DFT results

Formula & Space group & Case & Theory & Remark & Result \\
\hline
amorphous HfO$_2$ film surface with an areal OH density of 6.7/nm² & - & reaction [C5H13O2Si]* + Hf(NEtMe)4 → NEtMe* + [C5H13O2Si]Hf(NEtMe)3* (Hf(NEtMe)4 = tetrakis(ethylmethylamido)hafnium) at a full inhibitor layer of trimethoxy(propyl)silane (bound by Si(nPr)(OMe)3 + H* → SiC5H13O2* + CH4O; 2.5 per nm²), in-plane cell area 1.19 nm², pressure of the gas 10 Pa & transition-state theory on rev-vdW-DF2//r2SCAN+rVV10 & not checked against measurements; from a constrained structure, not a true saddle; one patch of a glass that a learned potential made; the final products' energy is unknown; with estimated vibrations & log10 of the net rate per site in s⁻¹, ignoring competing reactions (150 °C) -33.3; log10 of the net rate per site in s⁻¹, ignoring competing reactions (250 °C) -28.3; log10 of the net rate per site in s⁻¹, ignoring competing reactions (350 °C) -24.9 \\
SiCl$_2$ adsorbed on silanol-terminated α-cristobalite SiO$_2$(101), 4.9 single (non-geminal) silanols per nm² & - & coverage 0.61 per nm², reacted: SiOHCl2 (with OH from the surface, on Si) & HSE06-D3//r2SCAN+rVV10 & the same calculation in r2SCAN+rVV10 missed its lab check; other products may be lower & reactive adsorption energy from the gas (negative if exothermic) -1.96 eV \\
amorphous-phase InGaZnO$_4$ & - & In atom (bonded to 5 O; to 6 O without the defect; 2.37 Å from the defect) at an O vacancy holding one H (charge +1; as H on metal; the missing O was bonded to 2 In, 1 Ga and 1 Zn; nearest metals Ga at 2.0 Å, In at 2.3 Å, Zn at 2.3 Å, In at 2.4 Å and Zn at 3.3 Å) & r²SCAN & not checked against measurements; a learned potential made the glass; without the cell's charged background, about 0.2 eV higher per unit of positive charge; with the core hole its sign may differ & initial-state In 1s binding-energy shift (relative to its element's mean in the defect-free film) 0.83 eV; initial-state In 1s binding-energy shift (relative to the same atom without the defect) 0.45 eV \\
gas-phase oxidative-addition pathway from Co(CH$_2$CHCH$_2$)(CO)$_2$ + SiH$_4$ to CoH(CH$_2$CHCH$_2$)(SiH$_3$)(CO)$_2$ & - & - & transition-state theory with Eckart tunneling on CCSD(T)//ωB97X-D3(BJ) & the same calculation in ωB97M-V missed its lab check on rates; a large T1 diagnostic; part of the path wasn't followed, so the barrier may be higher; overstated, as the saddle lies below the reactants; may be far slower at low pressure; its basis overbinds saddles with such heavy atoms, so the barrier is probably too low & log10 of the rate constant in cm³ molecule⁻¹ s⁻¹ (100 °C, high-pressure limit) -10.5; log10 of the rate constant in cm³ molecule⁻¹ s⁻¹ (200 °C, high-pressure limit) -11.2; log10 of the rate constant in cm³ molecule⁻¹ s⁻¹ (300 °C, high-pressure limit) -11.6; log10 of the rate constant in cm³ molecule⁻¹ s⁻¹ (400 °C, high-pressure limit) -11.8 \\
bare TiN(100) & - & reaction [C4H7O]* + MoOCl4 → Cl* + [C4H7O]MoOCl3* at a full inhibitor layer of butanal (bound by butanal → C4H7O* + ½ H2; 5.6 per nm²), 1.78 nm² cell, gas at 10 Pa & transition-state theory on optB88-vdW//r2SCAN+rVV10 & not checked against measurements; each molecule is taken to wait as the bound ion; no saddle was found; the adsorbed precursor is ionized, so this holds only at about one per cell; the products lie above the transition state; with estimated vibrations & log10 of the forward rate per site in s⁻¹, ignoring the reverse reaction (400 °C) 3.7 \\
adsorbate-free Cu(111) surface & - & ordered monolayer of the carboxylic acid C11H5F17O2 (R-COOH → RCOO* + ½ H2, R = 1H,1H,2H,2H-perfluorodecyl) & BEEF-vdW on rev-vdW-DF2 geometries & not checked against measurements; a small difference, which magnifies errors & reaction energy per added molecule (on going from 2.60 to 3.04 per nm², negative if favourable) -2.4 eV; reaction energy per added molecule (on going from 3.04 to 3.64 per nm², negative if favourable) -1.3 eV \\
H-terminated Si(111) (one H per surface Si atom) & - & reaction Si-H* + AlCl3 → Si-AlCl2* + HCl (ligand exchange on a hydrogen-ended surface), simulation box cross-sectional area: 1.15 nm2 & transition-state theory on HSE06-D3(BJ)//r2SCAN+rVV10 with a CCSD(T) cluster correction & not checked against measurements & log10 of the rate of crossing the barrier in s⁻¹ (from the gas at 1 Torr, per free site, 100 °C) -13.0; log10 of the rate of crossing the barrier in s⁻¹ (from the gas at 1 Torr, per free site, 200 °C) -9.8; log10 of the rate of crossing the barrier in s⁻¹ (from the gas at 1 Torr, per free site, 300 °C) -7.8; log10 of the rate of crossing the barrier in s⁻¹ (from the gas at 1 Torr, per free site, 400 °C) -6.3; log10 of the rate constant of crossing the barrier in s⁻¹ (from the adsorbed state, 100 °C) -10.7; log10 of the rate constant of crossing the barrier in s⁻¹ (from the adsorbed state, 200 °C) -5.8 \\
Ti & P63/mmc & Si migration by the interstitial mechanism & PBEsol on r2SCAN geometries & not checked against measurements; activation energies built on it missed their lab check & migration barrier (in all three dimensions) 0.20 eV \\
oxygen–cesium neutral-atom pair in isolation & - & lowest-energy state found, with respect to the isolated atoms & scalar-relativistic ωB97M-V & not checked against measurements & interaction energy (1.8 Å apart) -1.820 eV; interaction energy (2 Å apart) -2.880 eV \\
gas-phase dissociative electron attachment e⁻ + Mo(CO)3(CNMe) → Mo(CO)3 + CNMe⁻ (as loosely held pieces) & - & CNMe: methyl isocyanide & B2GP-PLYP-D3(BJ)//ωB97X-D3(BJ) & not checked against measurements & thermochemical threshold energy at 0 K 2.06 eV \\
an isolated pair of neutral Nb and Xe atoms & - & lowest electronic state found, the interaction energy over the bare nuclei's repulsion & scalar-relativistic r2SCAN & not checked against measurements & screening function (0.8 Å apart) 0.0161; screening function (0.9 Å apart) 0.0117; screening function (1 Å apart) 0.00865; screening function (1.1 Å apart) 0.00647; screening function (1.2 Å apart) 0.00487; screening function (1.3 Å apart) 0.00367 \\
hydroxylated α-Al$_2$O$_3$(0001) slab carrying 15.3 bridging OH groups per square nanometer of surface & - & F atom (in F4P; bonded to P; F-P 1.59 Å; one of 2 alike) of reacted PF5 (split into F4HOP (with OH from the slab, with no bond to the surface) and F (on Al)), areal coverage of 0.73 per square nanometer & HSE06 ΔSCF on r2SCAN+rVV10 geometries & not checked against measurements; other products may be lower & core-level F 1s binding-energy shift (relative to F bonded to P in gaseous PF5, the mean over its unlike such atoms) -3.34 eV \\
gaseous SiF3(O2CH) & - & name: trifluoro(formato)silane & ωB97X-D3(BJ) & - & largest F-Si-O angle 156 degrees; O-Si-O angle 51 degrees \\
L21 AlHfCu$_2$ & - & (111) surface orientation, in-plane transport direction orthogonal to [10$\bar{1}$], no grain boundaries, purely diffuse surface scattering & r2SCAN + a Boltzmann size-effect model & not checked against measurements; its bulk resistivity comes from a calculation that missed its lab check & thin-film resistivity at 295 K (5 nm thick) 27.7 μΩ cm; thin-film resistivity at 295 K (10 nm thick) 19.9 μΩ cm; thin-film resistivity at 295 K (20 nm thick) 16.1 μΩ cm \\
tetragonal SnO$_2$ (P42/mnm) with 4.17% of the Sn atoms replaced by P (1.1×10²¹ cm⁻³) & - & neutral dopants arranged periodically, fixed undoped r2SCAN cell, without spin-orbit interaction & TASK on r2SCAN geometries & not checked against measurements & Fermi level above the conduction band edge (undoped host with as many electrons in jellium) 1.215 eV \\
a Si dangling bond (backed by three N) with added Cl near the interface of SiO2 on Si3N4 & - & 6.8 Å into the amorphous Si3N4 from interface 1 & TASK & one site in one model; one charge is only metastable; the glass itself may hold the carrier; a lower structure may be missing; the same calculation in HSE06 missed its lab check & transition level above valence band of amorphous Si3N4 (+1/0) -0.32 eV \\
a 6-atom W cluster on monolayer MoS2 & - & lowest form found, unreacted with the surface & r2SCAN+rVV10 & this method missed its lab check; rests on an intact structure that is metastable against reacting with the surface; the program warned about an electronic state & energy to detach one atom as an isolated adatom 4.81 eV \\
single Y atom adsorbed on a suspended 2H-WS$_2$ monolayer & - & - & r2SCAN+rVV10 & a further charge may be stable & most stable charge with Fermi level in mid gap 1 e \\
aluminum-doped R3m InGaZnO$_4$ with a dopant concentration of 3.1×10²¹ cm⁻³ (25% of the indium sites) & - & crystalline, separate Ga and Zn layers, periodic dopants (q = 0), cell fixed to the undoped r2SCAN lattice & r²SCAN & not checked against measurements & mean linear lattice strain if the cell were freed -1.089 %; lattice strain along c if the cell were freed -0.328 %; lattice strain perpendicular to c if the cell were freed -1.469 %; linear lattice strain per dopant density -3.55 Å³; calculated change in the band gap from the dopants' lattice strain alone 0.107 eV \\
polar orthorhombic (Pca21) ZrO2 with In on 6.25% of the cation sites and Ta on 6.25% of the cation sites & - & stress-free, one quasi-random Zr28In2Ta2O64 cell, uniform polarization reversal with oxygen crossing the cation planes, through Pbcm & r2SCAN+rVV10 & this method missed its lab check; real films switch at far lower fields & intrinsic coercive field from the path's steepest slope (forward) 13.8 MV/cm; intrinsic coercive field from the path's steepest slope (backward) 13.6 MV/cm \\
non-crystalline In–Ga–Zn oxide with [In]:[Ga]:[Zn] = 3:1:1 & - & O atom (bonded to 3 In; 3.54 Å from the defect) at an O vacancy (charge 0; the missing O was bonded to 3 In and 1 Ga; nearest metals Ga at 1.6 Å, In at 1.8 Å, In at 2.4 Å, In at 2.7 Å and In at 3.4 Å) & HSE06 on r2SCAN geometries & such values missed their lab check; a learned potential made the glass & quadrupole coupling C_Q of ¹⁷O 4.78 MHz \\
the gas-phase ion-pair formation e⁻ + AsH2(NMe2) → AsH2⁻ + NMe2⁺ + e⁻ & - & - & CCSD(T)//ωB97X-D3(BJ) & not checked against measurements; a ground state's spin is unsure; the ion is taken intact, though it has a lower isomer & thermochemical threshold energy at 0 K 10.02 eV \\
non-crystalline In–Ga–Zn oxide with [In]:[Ga]:[Zn] = 1:4:1 & - & O atom (bonded to 2 Ga and 1 Zn at 1.83 to 1.97 Å), undefected host, quenched structure no. 2 & r²SCAN & such values missed their lab check; a learned potential made the glass & quadrupole coupling C_Q of ¹⁷O 5.45 MHz; field-gradient asymmetry η 0.26 \\
Mo(110) (clean surface) & - & reaction [C6H5N]H* + MoOF4 → [C6H5N]MoOF3* + HF at a full inhibitor layer of aniline (bound by aniline → C6H6N* + ½ H2; 2.6 per nm²), 1.54 nm² of surface per supercell & r2SCAN+rVV10 & not checked against measurements; the adsorbed precursor is ionized, so this holds only at about one per cell & activation barrier (from the adsorbed state) 1.89 eV \\